Simulation summary

We ran rev-vdW-DF2 on the reaction cyclo[C(CHCH2)CHCHCHCH]* → cyclo[C(CCH2)CHCHCHCH]* + H* on Ru/Si-terminated CsCl-type RuSi(110) precovered with 14.4 Si per nm² (lateral cell area: 0.97 nm²) (remark: this method missed its lab check on clean surfaces' barriers; the surface itself rearranges; the barrier may be too high, as the path starts above the reactants' lowest state; the layer rearranges into a higher form than its reference, and a lower one may exist) and found that its reverse activation barrier from the separately adsorbed products is 1.29 eV.